Calculated properties

formula & space group & system & functional & result \\
\hline
SnCuSb & P3m1 & - & PBEsol & heat of formation 0.0 eV/atom \\
GaFe5Si2 & I4/mmm & on the lattice of Fe5GaGe2 & PBEsol & net spin moment 0.4 μ_B/atom \\